Q: What does r²SCAN give for BH4K in R-3m?
A: The K 3p orbital occupancy per atom is 6.0, the occupied K 3p band center relative to the valence band maximum is -10.79 eV, the B 2p orbital occupancy per atom is 2.9, the occupied B 2p band center relative to the valence band maximum is -0.56 eV, the H 1s orbital occupancy per atom is 1.0 and the occupied H 1s band center relative to the valence band maximum is -1.74 eV.

Task: estimate the r²SCAN result for ordered ScTe0.5S0.5 in R3m.
Answer: S 3p orbital occupancy per atom 4.7 and centroid of the occupied S 3p PDOS (E_F = 0) -5.83 eV

Q: What does r²SCAN give for AgCa2Pd in P4/mmm?
A: The Pd 4d orbital occupancy per atom is 9.7, the centroid of the occupied Pd 4d PDOS (E_F = 0) is -2.84 eV, the Ag 4d orbital occupancy per atom is 9.9 and the centroid of the occupied Ag 4d PDOS (E_F = 0) is -5.12 eV.

Task: estimate the r²SCAN result for BaCa2Pt2 in I4/mmm.
Answer: Ba 5p orbital occupancy per atom 6.0, centroid of the occupied Ba 5p PDOS (E_F = 0) -14.14 eV, Pt 5d orbital occupancy per atom 9.5 and centroid of the occupied Pt 5d PDOS (E_F = 0) -2.88 eV

Task: estimate the r²SCAN result for Cu2O5P in Pnnm.
Answer: Cu 3d orbital occupancy per atom 9.1, occupied Cu 3d band center relative to the valence band maximum -2.54 eV, P 3p orbital occupancy per atom 1.0, occupied P 3p band center relative to the valence band maximum -5.95 eV, O 2p orbital occupancy per atom 5.0 and occupied O 2p band center relative to the valence band maximum -3.95 eV

Q: What does r²SCAN give for AgAuLa2 in Pmc21?
A: The La 5d orbital occupancy per atom is 2.2, the centroid of the occupied La 5d PDOS (E_F = 0) is -1.87 eV, the La 4f orbital occupancy per atom is 0.1, the centroid of the occupied La 4f PDOS (E_F = 0) is -2.00 eV, the Ag 4d orbital occupancy per atom is 9.7 and the centroid of the occupied Ag 4d PDOS (E_F = 0) is -5.33 eV.

Q: What does r2SCAN+rVV10 give for Cl6GaInTh in P-31c?
A: The Th 6d orbital occupancy per atom is 2.0, the Th 5f orbital occupancy per atom is 0.6, the occupied Th 5f band center relative to the valence band maximum is -2.39 eV, the Cl 3p orbital occupancy per atom is 5.3 and the occupied Cl 3p band center relative to the valence band maximum is -2.76 eV.

Task: estimate the r²SCAN result for LaWO4F in C2/m.
Answer: La 5d orbital occupancy per atom 1.0, occupied La 5d band center relative to the valence band maximum -2.55 eV, La 4f orbital occupancy per atom 0.2, occupied La 4f band center relative to the valence band maximum -1.62 eV, W 5d orbital occupancy per atom 3.1 and occupied W 5d band center relative to the valence band maximum -3.28 eV

Q: What does r²SCAN give for Ba2SrCa9 in P4/mmm?
A: The Ba 5p orbital occupancy per atom is 6.0 and the centroid of the occupied Ba 5p PDOS (E_F = 0) is -14.35 eV.

Q: What does r²SCAN give for TaZr8 in I4/mmm?
A: The Zr 4d orbital occupancy per atom is 3.1, the centroid of the occupied Zr 4d PDOS (E_F = 0) is -1.46 eV, the Ta 5d orbital occupancy per atom is 3.9 and the centroid of the occupied Ta 5d PDOS (E_F = 0) is -1.61 eV.

Task: estimate the r2SCAN+rVV10 result for Ba4Bi8Zn3 in P-4m2.
Answer: Bi 6p orbital occupancy per atom 4.0 and centroid of the occupied Bi 6p PDOS (E_F = 0) -1.90 eV

Q: What does r²SCAN give for AsIn2Sr5 in I4/mcm?
A: The As 4p orbital occupancy per atom is 4.8 and the centroid of the occupied As 4p PDOS (E_F = 0) is -2.00 eV.

Task: estimate the r²SCAN result for Cd(OH)2 in Cm.
Answer: Cd 4d orbital occupancy per atom 10, occupied Cd 4d band center relative to the valence band maximum -5.97 eV, O 2p orbital occupancy per atom 5.2, occupied O 2p band center relative to the valence band maximum -2.68 eV, H 1s orbital occupancy per atom 0.3 and occupied H 1s band center relative to the valence band maximum -5.30 eV

Task: estimate the r2SCAN+rVV10 result for Al7Se10 in R32.
Answer: Al 3p orbital occupancy per atom 1.7, Se 4p orbital occupancy per atom 4.6 and occupied Se 4p band center relative to the valence band maximum -2.74 eV

Q: What does r²SCAN give for AuHf3In2 in P4/mmm?
A: The In 5p orbital occupancy per atom is 2.3 and the centroid of the occupied In 5p PDOS (E_F = 0) is -3.18 eV.

Q: What does r²SCAN give for Hf3Ni in Cmcm?
A: The Hf 5d orbital occupancy per atom is 3.1, the centroid of the occupied Hf 5d PDOS (E_F = 0) is -1.81 eV, the Ni 3d orbital occupancy per atom is 8.8 and the centroid of the occupied Ni 3d PDOS (E_F = 0) is -2.63 eV.

Task: estimate the r²SCAN result for CuGe3Sr3 in C2/m.
Answer: Cu 3d orbital occupancy per atom 9.8, centroid of the occupied Cu 3d PDOS (E_F = 0) -2.85 eV, Ge 4s orbital occupancy per atom 1.6, centroid of the occupied Ge 4s PDOS (E_F = 0) -8.15 eV, Ge 4p orbital occupancy per atom 3.6 and centroid of the occupied Ge 4p PDOS (E_F = 0) -1.94 eV

Task: estimate the r²SCAN result for Na3Sc2InS6 in C2/m.
Answer: Sc 3d orbital occupancy per atom 1.5, In 5s orbital occupancy per atom 0.9, occupied In 5s band center relative to the valence band maximum -5.93 eV, In 5p orbital occupancy per atom 1.6, S 3p orbital occupancy per atom 5.0 and occupied S 3p band center relative to the valence band maximum -1.75 eV

Task: estimate the r²SCAN result for CuNSc3 in Cmcm.
Answer: Sc 3d orbital occupancy per atom 1.8, centroid of the occupied Sc 3d PDOS (E_F = 0) -1.88 eV, Cu 3d orbital occupancy per atom 9.7, centroid of the occupied Cu 3d PDOS (E_F = 0) -3.24 eV, N 2p orbital occupancy per atom 4.3 and centroid of the occupied N 2p PDOS (E_F = 0) -3.97 eV

Q: What does r2SCAN+rVV10 give for C14H14B2CuN2O8S4 in P-1?
A: The B 2p orbital occupancy per atom is 1.3, the occupied B 2p band center relative to the valence band maximum is -6.26 eV, the C 2p orbital occupancy per atom is 2.4, the occupied C 2p band center relative to the valence band maximum is -6.36 eV, the O 2p orbital occupancy per atom is 4.7 and the occupied O 2p band center relative to the valence band maximum is -5.40 eV.

Task: estimate the r²SCAN result for AlCu2Mg6 in Immm.
Answer: Cu 3d orbital occupancy per atom 9.8, centroid of the occupied Cu 3d PDOS (E_F = 0) -3.46 eV, Al 3p orbital occupancy per atom 3.6 and centroid of the occupied Al 3p PDOS (E_F = 0) -2.67 eV

Q: What does r²SCAN give for BaV2O6 in P21/c?
A: The Ba 5p orbital occupancy per atom is 5.9, the occupied Ba 5p band center relative to the valence band maximum is -10.20 eV, the V 3d orbital occupancy per atom is 2.9, the occupied V 3d band center relative to the valence band maximum is -3.28 eV, the O 2p orbital occupancy per atom is 4.8 and the occupied O 2p band center relative to the valence band maximum is -2.17 eV.

Task: estimate the r2SCAN+rVV10 result for C8H6ClFO3 in P21.
Answer: Cl 3p orbital occupancy per atom 5.1, occupied Cl 3p band center relative to the valence band maximum -2.80 eV, F 2p orbital occupancy per atom 5.2 and occupied F 2p band center relative to the valence band maximum -5.46 eV

Task: estimate the r²SCAN result for Yb in Fm-3m.
Answer: Yb 5d orbital occupancy per atom 1.5, centroid of the occupied Yb 5d PDOS (E_F = 0) -1.24 eV, Yb 4f orbital occupancy per atom 13.8 and centroid of the occupied Yb 4f PDOS (E_F = 0) -0.38 eV